DFT results

PET-OMAD-S (machine-learned potential) predicts that anti-K2NiF4-type Ca4As2O has a wavenumber of the lowest-lying optical phonon at the Brillouin zone centre (negative if imaginary) of 103.5 1/cm. DFT (LDA) gives InBP2 (P-6m2) (remark: doubtful: the cell is unstable against strain in DFT) a C11 of 139.1 GPa, a C12 of 138.6 GPa, a C13 of 15.89 GPa, a C33 of 17.23 GPa and a C44 of 4.95 GPa. DFT (LDA) gives In4Sb3As (P-43m) an atomic volume of 31.7 A^3/atom. TPSS predicts that Sr2RuSnO6 (P4/mbm) has a magnetic moment of 0.20 Bohr magnetons per atom. revTPSS predicts that cubic calcium tin oxide has a calculated minimum direct band gap of 2.615 eV. rVV10 predicts that 1T-GeSe2 (P-3m1) (on the lattice of SnSe2) has a mean NN distance of 2.723 Å and an avg. NN distance at the Ge site (6 neighbors) of 2.723 Å. DFT-PBE predicts that Mg4ZnS5 (I4/m) has a crystal density of 3.047 g/cm3, a mean NN distance of 2.582 Å, an a of 8.224 Å, a c-axis lattice parameter of 5.204 Å and an avg. NN distance at the S site (6 neighbors) of 2.601 Å. DFT-PBE gives face-centered cubic ruthenium metal a N(E) within ~0.2 eV of EF of 1.122 states/eV per atom and an average Fermi velocity of 6.610 10⁵ m/s. hybrid DFT (HSE06) predicts that ScAlN2 (C2/m) (under uniaxial strain of -3% in the [001] direction) has a calculated energy band gap of 1.71 eV. DFT-PBE predicts that HgPbSSe (P3m1) has a ΔHf of -0.28 eV/atom. DFT-PBEsol predicts that GeSb2Se4 (I-4m2) (4 GPa) has an a of 5.546 Å, a c-axis lattice parameter of 10.88 Å, a crystal density of 6.274 g/cm3, a mean NN distance of 2.728 Å, a shortest Sb nearest-neighbour distance of 2.773 Å and a longest center-to-vertex distance in the Sb coordination polyhedron of 2.846 Å. DFT-PBE gives LiMnAsO4 (I-4) an a of 4.979 Å, a c-axis lattice parameter of 7.952 Å, a crystal density of 3.383 g/cm3 and a mean NN distance of 1.819 Å.